DFT results

When Au1 Ca1 Ge1 Na1 S4 in C2 (ε_biax = -1.5% in the (010) plane) is calculated with HSE, the cell volume per atom is 23 Å³ per atom.
We ran PET-OMat-S (machine-learned potential) on Co3 Ni1 Pd2 Pt2 in I4̄m2 (ε_biax = -1.5% in the (100) plane) and found that its strain-induced change in total energy is 4.492 meV atom⁻¹ and its mean in-plane stress σ_∥ (positive = tensile) is -3.732 GPa.
We ran rVV10 on C₈H₇ClO₂Ru in P1̄ (4 GPa) (remark: doubtful: the cell isn't fully relaxed) and found that its cell volume per atom is 10 Å³ per atom.
When Ag2 Al3 Cu1 Mo2 in P4mm is calculated with HISS, the cell volume per atom is 15 Å³ per atom.